Simulation summary

[r2SCAN meta-GGA] Nb (Im-3m), Re migration by the vacancy mechanism, path: the lowest for long-range travel, on Nb's site, paired with a vacancy of Nb (remark: the same calculation in PBEsol missed its lab check): ΔP_min, lowest principal value of the transition-state elastic dipole tensor less the orientational average of the ground-state one (P > 0 for expansion) = -4.2 eV, intermediate principal value of the saddle-point elastic dipole tensor relative to the orientation-averaged ground state (positive = expansive) = 1.8 eV, ΔP_max, largest principal elastic dipole of the transition state after subtracting the orientation-averaged ground-state dipole (positive for dilatation of the crystal) = 1.8 eV
[r2SCAN meta-GGA] bcc W, diffusion of the Zn_W-v_W complex, path: the lowest for long-range travel (remark: the same calculation in PBEsol missed its lab check): ΔP_min, lowest principal value of the transition-state elastic dipole tensor less the orientational average of the ground-state one (P > 0 for expansion) = -3.6 eV, intermediate principal value of the saddle-point elastic dipole tensor relative to the orientation-averaged ground state (positive = expansive) = 4.6 eV, ΔP_max, largest principal elastic dipole of the transition state after subtracting the orientation-averaged ground-state dipole (positive for dilatation of the crystal) = 5.5 eV
[HSE06 hybrid DFT] zinc-blende Si0.5Ge0.5 (F-43m), zirconium diffusing interstitially, an ordered alloy, path: the lowest for long-range travel, charge 0 (remark: not checked against measurements): ΔP_min, lowest principal value of the transition-state elastic dipole tensor less the orientational average of the ground-state one (P > 0 for expansion) = -2.4 eV, intermediate principal value of the saddle-point elastic dipole tensor relative to the orientation-averaged ground state (positive = expansive) = 5.4 eV, ΔP_max, largest principal elastic dipole of the transition state after subtracting the orientation-averaged ground-state dipole (positive for dilatation of the crystal) = 15.9 eV
[HSE06 hybrid DFT] quartz (SiO2) (P3221), sulfur diffusing interstitially, path: the lowest for long-range travel along one line, charge 0 (remark: a rival form or path lies close; not checked against measurements): ΔP_min, lowest principal value of the transition-state elastic dipole tensor less the orientational average of the ground-state one (P > 0 for expansion) = -5.0 eV, intermediate principal value of the saddle-point elastic dipole tensor relative to the orientation-averaged ground state (positive = expansive) = -2.3 eV, ΔP_max, largest principal elastic dipole of the transition state after subtracting the orientation-averaged ground-state dipole (positive for dilatation of the crystal) = 0.9 eV
[HSE06 hybrid DFT] beta-Ga2O3 (C2/m), Cl migration by the interstitial mechanism, path: the lowest for long-range travel along one line, charge +1 (remark: a rival form or path lies close; not checked against measurements): ΔP_min, lowest principal value of the transition-state elastic dipole tensor less the orientational average of the ground-state one (P > 0 for expansion) = -8.0 eV, intermediate principal value of the saddle-point elastic dipole tensor relative to the orientation-averaged ground state (positive = expansive) = -6.3 eV, ΔP_max, largest principal elastic dipole of the transition state after subtracting the orientation-averaged ground-state dipole (positive for dilatation of the crystal) = 2.9 eV
[r2SCAN meta-GGA] HfSiO4 (I41/amd), F migration by the interstitial mechanism, path: the lowest for long-range travel along one line, charge +1 (remark: a rival form or path lies close; not checked against measurements): ΔP_min, lowest principal value of the transition-state elastic dipole tensor less the orientational average of the ground-state one (P > 0 for expansion) = -13.6 eV, intermediate principal value of the saddle-point elastic dipole tensor relative to the orientation-averaged ground state (positive = expansive) = -5.9 eV, ΔP_max, largest principal elastic dipole of the transition state after subtracting the orientation-averaged ground-state dipole (positive for dilatation of the crystal) = -0.9 eV
[r2SCAN meta-GGA] baddeleyite-type HfO2, boron diffusing interstitially, path: the lowest for long-range travel along one line, charge +3 (remark: a rival form or path lies close; not checked against measurements): ΔP_min, lowest principal value of the transition-state elastic dipole tensor less the orientational average of the ground-state one (P > 0 for expansion) = -13.9 eV, intermediate principal value of the saddle-point elastic dipole tensor relative to the orientation-averaged ground state (positive = expansive) = -5.8 eV, ΔP_max, largest principal elastic dipole of the transition state after subtracting the orientation-averaged ground-state dipole (positive for dilatation of the crystal) = 5.2 eV
[DFT (PBEsol)] HfZrO4 (Pc), H migration by the interstitial mechanism, an ordered alloy, path: the lowest for long-range travel within one plane, charge +1 (remark: a rival form or path lies close; not checked against measurements): ΔP_min, lowest principal value of the transition-state elastic dipole tensor less the orientational average of the ground-state one (P > 0 for expansion) = -4.5 eV, intermediate principal value of the saddle-point elastic dipole tensor relative to the orientation-averaged ground state (positive = expansive) = -0.4 eV, ΔP_max, largest principal elastic dipole of the transition state after subtracting the orientation-averaged ground-state dipole (positive for dilatation of the crystal) = 7.4 eV
[DFT (PBEsol)] diamond cubic Si (Fd-3m), fluorine diffusing interstitially, path: the lowest for long-range travel, charge -1 (remark: the same calculation in r2SCAN missed its lab check): ΔP_min, lowest principal value of the transition-state elastic dipole tensor less the orientational average of the ground-state one (P > 0 for expansion) = -6.5 eV, intermediate principal value of the saddle-point elastic dipole tensor relative to the orientation-averaged ground state (positive = expansive) = 3.7 eV, ΔP_max, largest principal elastic dipole of the transition state after subtracting the orientation-averaged ground-state dipole (positive for dilatation of the crystal) = 3.7 eV
[r2SCAN meta-GGA] rock-salt MgO, diffusion of the Cl_O-v_O complex, path: the lowest for long-range travel, charge +3 (remark: a rival form or path lies close; an unconfirmed saddle; not checked against measurements): ΔP_min, lowest principal value of the transition-state elastic dipole tensor less the orientational average of the ground-state one (P > 0 for expansion) = -4.2 eV, intermediate principal value of the saddle-point elastic dipole tensor relative to the orientation-averaged ground state (positive = expansive) = 2.0 eV, ΔP_max, largest principal elastic dipole of the transition state after subtracting the orientation-averaged ground-state dipole (positive for dilatation of the crystal) = 17.4 eV
[DFT (PBEsol)] body-centered cubic Mo, nitrogen diffusing interstitially, path: the lowest for long-range travel (remark: this method missed its lab check): ΔP_min, lowest principal value of the transition-state elastic dipole tensor less the orientational average of the ground-state one (P > 0 for expansion) = -2.2 eV, intermediate principal value of the saddle-point elastic dipole tensor relative to the orientation-averaged ground state (positive = expansive) = 5.0 eV, ΔP_max, largest principal elastic dipole of the transition state after subtracting the orientation-averaged ground-state dipole (positive for dilatation of the crystal) = 5.0 eV
[HSE06 hybrid DFT] wurtzite GaN (P63mc), tantalum diffusing interstitially, path: the lowest for long-range travel within one plane, charge +2 (remark: a rival form or path lies close; the supercell may bias an open shell's anisotropy; not checked against measurements): ΔP_min, lowest principal value of the transition-state elastic dipole tensor less the orientational average of the ground-state one (P > 0 for expansion) = -6.5 eV, intermediate principal value of the saddle-point elastic dipole tensor relative to the orientation-averaged ground state (positive = expansive) = 0.2 eV, ΔP_max, largest principal elastic dipole of the transition state after subtracting the orientation-averaged ground-state dipole (positive for dilatation of the crystal) = 12.2 eV
[HSE06 hybrid DFT] 3C-SiC (F-43m), B migration by the vacancy mechanism, path: the lowest for long-range travel, on C's site, paired with a vacancy of C, charge +1 (remark: not checked against measurements): ΔP_min, lowest principal value of the transition-state elastic dipole tensor less the orientational average of the ground-state one (P > 0 for expansion) = -10.6 eV, intermediate principal value of the saddle-point elastic dipole tensor relative to the orientation-averaged ground state (positive = expansive) = -4.3 eV, ΔP_max, largest principal elastic dipole of the transition state after subtracting the orientation-averaged ground-state dipole (positive for dilatation of the crystal) = 29.2 eV
[DFT (PBEsol)] C54 TiSi2, diffusion of the Cr_Ti-v_Ti complex, path: the lowest for long-range travel along one line (remark: a rival form or path lies close; not checked against measurements): ΔP_min, lowest principal value of the transition-state elastic dipole tensor less the orientational average of the ground-state one (P > 0 for expansion) = -2.7 eV, intermediate principal value of the saddle-point elastic dipole tensor relative to the orientation-averaged ground state (positive = expansive) = 8.9 eV, ΔP_max, largest principal elastic dipole of the transition state after subtracting the orientation-averaged ground-state dipole (positive for dilatation of the crystal) = 18.2 eV
[DFT (PBEsol)] cubic In2O3, diffusion of the Sn_In-v_In complex, path: the lowest for long-range travel, charge -2 (remark: a rival form or path lies close; not checked against measurements): ΔP_min, lowest principal value of the transition-state elastic dipole tensor less the orientational average of the ground-state one (P > 0 for expansion) = -5.4 eV, intermediate principal value of the saddle-point elastic dipole tensor relative to the orientation-averaged ground state (positive = expansive) = 2.0 eV, ΔP_max, largest principal elastic dipole of the transition state after subtracting the orientation-averaged ground-state dipole (positive for dilatation of the crystal) = 6.4 eV
[r2SCAN meta-GGA] monoclinic ZrO2 (P21/c), Ru migration by the interstitial mechanism, path: the lowest for long-range travel along one line, charge +4 (remark: a rival form or path lies close; the supercell may bias an open shell's anisotropy; not checked against measurements): ΔP_min, lowest principal value of the transition-state elastic dipole tensor less the orientational average of the ground-state one (P > 0 for expansion) = 1.6 eV, intermediate principal value of the saddle-point elastic dipole tensor relative to the orientation-averaged ground state (positive = expansive) = 12.7 eV, ΔP_max, largest principal elastic dipole of the transition state after subtracting the orientation-averaged ground-state dipole (positive for dilatation of the crystal) = 16.8 eV